Calculated properties

formula; system; theory; remark; result
Al2O3 (amorphous, 7.2 surface F per nm²); methoxo(methyl)bis(methylcyclopentadienyl)hafnium adsorbed, lateral cell area: 2.22 nm²; transition-state theory on r²SCAN+rVV10; "not checked against measurements; one patch of a glass that a learned potential made; the slab has a lower form"; "Arrhenius parameter E_a of molecular desorption at 250 °C 2.06 eV; log10 of the prefactor of molecular desorption in s⁻¹ at 250 °C 20.6; log10 of the molecular desorption rate constant in s⁻¹ at 150 °C -4.0; log10 of the molecular desorption rate constant in s⁻¹ at 250 °C 0.7; log10 of the molecular desorption rate constant in s⁻¹ at 350 °C 3.9; log10 of the molecular desorption rate constant in s⁻¹ at 450 °C 6.2"
clean TiN(100) surface; "MoCl5 adsorbed on a full inhibitor layer of butylamine (bound by BuNH2 → C4H10N* + ½ H2; 5.6 per nm²), less one molecule per cell,, lateral cell area: 1.78 nm²"; transition-state theory on optB88-vdW//r²SCAN+rVV10; "not checked against measurements; with estimated vibrations"; "Arrhenius parameter E_a of molecular desorption at 400 °C 2.77 eV; log10 of the molecular desorption rate constant in s⁻¹ at 250 °C -7.5; log10 of the molecular desorption rate constant in s⁻¹ at 400 °C -1.5; log10 of the molecular desorption rate constant in s⁻¹ at 550 °C 2.3"
clean copper (111) surface; "bis(ethylcyclopentadienyl)ruthenium adsorbed on a full inhibitor layer of 1,3-diisopropylimidazol-2-ylidene (bound by IiPr → IiPr*; 1.3 per nm²), less one molecule per cell,, lateral cell area: 1.48 nm²"; transition-state theory on optB88-vdW//r²SCAN+rVV10; "not checked against measurements; with estimated vibrations"; "Arrhenius parameter E_a of molecular desorption at 250 °C 1.25 eV; log10 of the molecular desorption rate constant in s⁻¹ at 150 °C 3.3; log10 of the molecular desorption rate constant in s⁻¹ at 250 °C 6.2; log10 of the molecular desorption rate constant in s⁻¹ at 350 °C 8.1"
SiOCH model surface of methylated a-SiO2 (2.8 Si-CH3/nm², 1.4 OH/nm²); bis(N,N'-diisopropylacetamidinato)manganese adsorbed, lateral cell area: 1.45 nm²; transition-state theory on optB88-vdW//r²SCAN+rVV10; "not checked against measurements; one patch of a glass that a learned potential made; the slab may have a lower form"; "Arrhenius parameter E_a of molecular desorption at 250 °C 1.36 eV; log10 of the molecular desorption rate constant in s⁻¹ at 150 °C 3.8; log10 of the molecular desorption rate constant in s⁻¹ at 250 °C 7.0; log10 of the molecular desorption rate constant in s⁻¹ at 350 °C 9.1; log10 of the molecular desorption rate constant in s⁻¹ at 450 °C 10.5"
bare W(110); "tetrakis(dimethylamido)hafnium adsorbed on a full inhibitor layer of (dimethylamino)dimethyl(3,3,3-trifluoropropyl)silane (bound by SiMe2(C2H4CF3)(NMe2) → SiC6H13NF3* + CH3*; 1.3 per nm²), less one molecule per cell,, 1.48 nm² cell"; transition-state theory on optB88-vdW//r²SCAN+rVV10; "not checked against measurements; with estimated vibrations"; "Arrhenius parameter E_a of molecular desorption at 250 °C 2.59 eV; log10 of the molecular desorption rate constant in s⁻¹ at 150 °C -7.2; log10 of the molecular desorption rate constant in s⁻¹ at 250 °C -1.3; log10 of the molecular desorption rate constant in s⁻¹ at 350 °C 2.7"
clean ruthenium (0001) surface; "bis(ethylcyclopentadienyl)ruthenium adsorbed on a full inhibitor layer of 1-hexene (bound by BuCHCH2 → C6H11* + ½ H2; 4.4 per nm²), less one molecule per cell,, lateral cell area: 1.57 nm²"; transition-state theory on r²SCAN+rVV10; "not checked against measurements; with estimated vibrations"; "Arrhenius parameter E_a of molecular desorption at 250 °C 0.88 eV; log10 of the prefactor of molecular desorption in s⁻¹ at 250 °C 18.2; log10 of the molecular desorption rate constant in s⁻¹ at 150 °C 7.7; log10 of the molecular desorption rate constant in s⁻¹ at 250 °C 9.7; log10 of the molecular desorption rate constant in s⁻¹ at 350 °C 11.1"
amorphous HfO2 with 6.7 OH per 100 Å² of surface; "ZrCl4 adsorbed on a full inhibitor layer of (dimethylamino)trimethylsilane (bound by SiMe3(NMe2) + H* → SiC3H9* + C2H7N; 2.5 per nm²), lateral cell area: 1.19 nm²"; transition-state theory on HSE06-D3(BJ)//r²SCAN+rVV10; "not checked against measurements; one patch of a glass that a learned potential made; with estimated vibrations"; "Arrhenius parameter E_a of molecular desorption at 250 °C 1.47 eV; log10 of the molecular desorption rate constant in s⁻¹ at 150 °C 1.5; log10 of the molecular desorption rate constant in s⁻¹ at 250 °C 4.9; log10 of the molecular desorption rate constant in s⁻¹ at 350 °C 7.1"
bare Mo(110); "MoO2Cl2 adsorbed on a full inhibitor layer of butyltrihydroxysilane (bound by Si(nBu)(OH)3 → SiC4H11O3* + ½ H2; 5.2 per nm²), 1.54 nm² cell"; transition-state theory on optB88-vdW//r²SCAN+rVV10; "not checked against measurements; the adsorbed precursor is ionized, so this holds only at about one per cell; the reference layer relaxed to a lower form; with estimated vibrations"; "Arrhenius parameter E_a of molecular desorption at 400 °C 0.85 eV; log10 of the molecular desorption rate constant in s⁻¹ at 250 °C 8.2; log10 of the molecular desorption rate constant in s⁻¹ at 400 °C 10.1; log10 of the molecular desorption rate constant in s⁻¹ at 550 °C 11.2"
β-Si3N4(0001) with 6.0 Cl and 6.0 NH per nm²; bis(ethylcyclopentadienyl)ruthenium adsorbed, 1.50 nm² cell; transition-state theory on optB88-vdW//r²SCAN+rVV10; not checked against measurements; "Arrhenius parameter E_a of molecular desorption at 250 °C 0.67 eV; log10 of the molecular desorption rate constant in s⁻¹ at 150 °C 9.2; log10 of the molecular desorption rate constant in s⁻¹ at 250 °C 10.7; log10 of the molecular desorption rate constant in s⁻¹ at 350 °C 11.7; log10 of the molecular desorption rate constant in s⁻¹ at 450 °C 12.4"
H/Si(110) (1 H on each first-layer Si); bis(cyclopentadienyl)ruthenium adsorbed, lateral cell area: 1.25 nm²; transition-state theory on optB88-vdW//r²SCAN+rVV10; not checked against measurements; "Arrhenius parameter E_a of molecular desorption at 250 °C 0.44 eV; log10 of the molecular desorption rate constant in s⁻¹ at 150 °C 10.8; log10 of the molecular desorption rate constant in s⁻¹ at 250 °C 11.8; log10 of the molecular desorption rate constant in s⁻¹ at 350 °C 12.5; log10 of the molecular desorption rate constant in s⁻¹ at 450 °C 12.9"